Computed values

Cs2Ni2PaS4 (#12)
functional: DFT (r2SCAN)
band centre from the valence band top (filled shells, Pa 5f): -1.76 eV
electrons per atom (filled shells, S 3p): 4.7
band centre from the valence band top (filled shells, S 3p): -4.08 eV

GeSbTe (#52)
functional: r²SCAN+rVV10
band centre from the valence band top (filled shells, Sb 5p): -2.57 eV
electrons per atom (filled shells, Te 5s): 1.8
band centre from the valence band top (filled shells, Te 5s): -10.77 eV
electrons per atom (filled shells, Te 5p): 4.2
band centre from the valence band top (filled shells, Te 5p): -2.26 eV

SrAcAgTe3 (#11)
functional: r²SCAN+rVV10
band centre from the valence band top (filled shells, Te 5s): -10.39 eV
electrons per atom (filled shells, Te 5p): 4.8
band centre from the valence band top (filled shells, Te 5p): -1.91 eV

CaAcPH2 (#63)
functional: DFT (r2SCAN)
band centre from the valence band top (filled shells, H 1s): -3.99 eV

Cs3Tl3PbCl8 (#166)
functional: r²SCAN+rVV10
band centre from the valence band top (filled shells, Pb 6s): -5.69 eV
electrons per atom (filled shells, Pb 6p): 1.3
electrons per atom (filled shells, Cl 3p): 5.6
band centre from the valence band top (filled shells, Cl 3p): -1.43 eV

Ba4GeAs4 (P42/nmc)
functional: r²SCAN+rVV10
band centre from the valence band top (filled shells, As 4s): -9.57 eV
electrons per atom (filled shells, As 4p): 4.5
band centre from the valence band top (filled shells, As 4p): -1.42 eV

NaTlCo2Cl6 (C2/c)
functional: r²SCAN+U+rVV10
band centre from the valence band top (filled shells, Cl 3p): -2.04 eV

LiSbSeS (#9)
functional: DFT (r2SCAN)
band centre from the valence band top (filled shells, S 3p): -2.49 eV

SrLaAsS (#160)
functional: r²SCAN+rVV10
band centre from the valence band top (filled shells, As 4p): -0.81 eV
electrons per atom (filled shells, S 3p): 5.1
band centre from the valence band top (filled shells, S 3p): -2.71 eV

Cs2SiTe4 (#12)
functional: r²SCAN+rVV10
band centre from the valence band top (filled shells, Te 5p): -1.72 eV

CsAg3HfS4 (#215)
functional: r²SCAN+rVV10
band centre from the valence band top (filled shells, S 3p): -2.51 eV

Cs2NpI5Br (#107)
functional: r²SCAN+U
band centre from the valence band top (filled shells, I 5p): -1.17 eV
electrons per atom (filled shells, Br 4p): 5.4
band centre from the valence band top (filled shells, Br 4p): -1.86 eV

Ga4GeSb2Se (#121)
functional: r²SCAN+rVV10
band centre from the valence band top (filled shells, Se 4p): -3.92 eV

RbTl2Br3 (#71)
functional: r²SCAN+rVV10
band centre from the valence band top (filled shells, Br 4p): -1.65 eV

K3Ag3Ta2Se8 (#15)
functional: r²SCAN+rVV10
band centre from the valence band top (filled shells, Se 4p): -2.34 eV

Ag2SnTe2 (C2/c)
functional: r²SCAN+rVV10
band centre from the valence band top (filled shells, Te 5s): -11.43 eV
electrons per atom (filled shells, Te 5p): 4.5
band centre from the valence band top (filled shells, Te 5p): -2.79 eV

Cs2SiSe2S (#12)
functional: r²SCAN+rVV10
band centre from the valence band top (filled shells, S 3p): -2.85 eV

KLi2Tl3I6 (#12)
functional: r²SCAN+rVV10
band centre from the valence band top (filled shells, I 5p): -1.68 eV

CsGdHgTe3 (#63)
functional: r²SCAN+rVV10
band centre from the valence band top (filled shells, Hg 5d): -7.04 eV
electrons per atom (filled shells, Te 5s): 1.8
band centre from the valence band top (filled shells, Te 5s): -10.64 eV
electrons per atom (filled shells, Te 5p): 4.8
band centre from the valence band top (filled shells, Te 5p): -1.82 eV

BaYAuTe3 (#63)
functional: r²SCAN+rVV10
band centre from the valence band top (filled shells, Te 5s): -11.20 eV
electrons per atom (filled shells, Te 5p): 4.8
band centre from the valence band top (filled shells, Te 5p): -2.68 eV

Tl3ScSb2Te6 (#12)
functional: r²SCAN+rVV10
band centre from the valence band top (filled shells, Sb 5s): -8.97 eV
electrons per atom (filled shells, Sb 5p): 2.7
electrons per atom (filled shells, Te 5s): 1.8
band centre from the valence band top (filled shells, Te 5s): -11.18 eV
electrons per atom (filled shells, Te 5p): 4.4
band centre from the valence band top (filled shells, Te 5p): -2.59 eV

CeAgTeSe (#166)
functional: r²SCAN+rVV10
band centre from the valence band top (filled shells, Te 5s): -11.65 eV
electrons per atom (filled shells, Te 5p): 4.7
band centre from the valence band top (filled shells, Te 5p): -3.10 eV
electrons per atom (filled shells, Se 4p): 4.5
band centre from the valence band top (filled shells, Se 4p): -2.87 eV

NaCrGeS3 (#11)
functional: r²SCAN+rVV10
band centre from the valence band top (filled shells, S 3p): -3.30 eV

K3LiCe3S8 (#166)
functional: r²SCAN+rVV10
band centre from the valence band top (filled shells, S 3p): -1.46 eV

HgGeS (P3m1)
functional: r²SCAN+rVV10
band centre from the valence band top (filled shells, S 3p): -3.68 eV

K2In2Te3 (C2/m)
functional: r²SCAN+rVV10
band centre from the valence band top (filled shells, Te 5s): -10.51 eV
electrons per atom (filled shells, Te 5p): 4.7
band centre from the valence band top (filled shells, Te 5p): -1.81 eV

CoGa2Cl8 (#15)
functional: r²SCAN+U+rVV10
band centre from the valence band top (filled shells, Cl 3p): -1.66 eV

CaSn3Te4 (#65)
functional: r²SCAN+rVV10
band centre from the valence band top (filled shells, Te 5p): -3.03 eV

MnAl2Se3S (#1)
functional: DFT (r2SCAN)
band centre from the valence band top (filled shells, S 3p): -2.73 eV

C18H15Cl3PSb (#2)
functional: r²SCAN+rVV10
band centre from the valence band top (filled shells, H 1s): -5.76 eV
electrons per atom (filled shells, Cl 3p): 5.5
band centre from the valence band top (filled shells, Cl 3p): -2.29 eV

RbNaTeBr6 (#149)
functional: r²SCAN+rVV10
band centre from the valence band top (filled shells, Br 4p): -1.22 eV

Na2LaScTe4 (#10)
functional: r²SCAN+rVV10
band centre from the valence band top (filled shells, Te 5s): -10.16 eV
electrons per atom (filled shells, Te 5p): 4.8
band centre from the valence band top (filled shells, Te 5p): -1.76 eV